DFT results

When monoclinic AlGaO3 (C2/c) (-1.6% biaxial strain in the (001) plane) is calculated with r2SCAN, the CBM effective mass is 0.36 mₑ.